Crystal & Symmetry & System & Functional & Remark & Vacancy trapping energy of interstitial carbon neglecting zero-point energy (positive when trapping is favorable) [eV] & Vacancy trap binding energy for the carbon interstitial (attraction positive, r2SCAN ZPVE included) [eV] \\
\hline
Ru2Al3 & I4/mmm & C trapped at a vacancy of Ru, C next to 4 Ru and 1 Al, one Al atom moved from its own site to a site of Ru & PBEsol on rescaled r²SCAN geometries & not checked against measurements & 0.49 & 0.50 \\
NiSi$_2$ & Fm$\bar{3}$m & C trapped at a vacancy of Si, C coordinated by 4 Si, one Ni displaced from its lattice site onto the Si sublattice & PBEsol on rescaled r²SCAN geometries & not checked against measurements & 0.96 & 0.97 \\